Simulation summary

Crystal & Symmetry & Case & Method & Remark & Energy of formation [eV] \\
\hline
HfZrCTe & P-3m1 & neutral hafnium-on-zirconium antisite defect (HfZr), supercell size: 32 atoms, reference: pure elements & HSE06 & doubtful: it includes the strain energy of another functional's geometry & 0.25 \\
In3Al3N5P & Cm & neutral aluminum monovacancy (VAl) (site 2 of 3), supercell size: 36 atoms, reference: pure elements & r2SCAN+rVV10 & doubtful: it includes the strain energy of another functional's geometry & 5.59 \\
Ta4MoSi3C8 & P3m1 & neutral carbon monovacancy (VC) (site 1 of 8), supercell size: 48 atoms, reference: pure elements & PBEsol & - & 1.73 \\
NbW5Mo2 & I4/mmm & neutral tungsten monovacancy (VW) (next to 8 W), supercell size: 32 atoms, reference: pure elements & PBEsol & doubtful & 4.21 \\
Cd3HgZn2Te6 & P3m1 & neutral cadmium monovacancy (VCd) (site 3 of 3), supercell size: 36 atoms, reference: pure elements & r2SCAN & doubtful: it includes the strain energy of another functional's geometry & 2.18 \\
FeIr4ZnGa2 & P4/mmm & neutral Fe-on-Ir antisite, 32-atom cell, from the pure elements & optPBE-vdW & doubtful: it includes the strain energy of another functional's geometry & 0.28 \\
Co8Ni & I4/mmm & neutral carbon at an interstitial site (C_i), supercell size: 27 atoms, chemical potential limit: Ni-rich & PBEsol & - & 0.32 \\
Cd7ZnSe5Te3 & Pm & neutral Zn-on-Te antisite (site 3 of 3), 32-atom cell, from the pure elements & SCAN+rVV10 & doubtful: it includes the strain energy of another functional's geometry & 3.07 \\
TiFe3C & Pm-3m & neutral titanium-on-iron antisite defect (TiFe), supercell size: 35 atoms, reference: pure elements & r2SCAN & - & 0.36 \\
CsKPdH4 & I-4m2 & neutral H interstitial, 56-atom cell, from the pure elements & PBEsol & - & 0.69 \\
Hf5AlSn2 & C2/c & neutral hafnium monovacancy (VHf) (6-fold site), supercell size: 32 atoms, reference: pure elements & HSE06 & doubtful: it includes the strain energy of another functional's geometry & 2.01 \\
Nb6RuAu & Pm-3 & neutral niobium monovacancy (VNb), supercell size: 32 atoms, reference: pure elements & PBEsol & - & 3.10 \\
MgLa2Sn9 & P4/mmm & neutral La vacancy, 24-atom cell, from the pure elements & HSE06 & doubtful: it includes the strain energy of another functional's geometry & 2.96 \\
BaLaAl2O6 & Fm-3m & neutral oxygen monovacancy (VO), supercell size: 40 atoms, reference: pure elements & PBEsol & - & 0.41 \\
Fe2CoGa & P4/mmm & neutral Fe vacancy, 32-atom cell, from the pure elements & PBEsol & - & 1.50 \\
In4Se3S & Imm2 & neutral indium self-interstitial (In_i), supercell size: 32 atoms, reference: pure elements & rVV10 & doubtful: the cells may differ in a second way, such as a distortion that only some of them made, so their differences needn't come from the stated change & 1.48 \\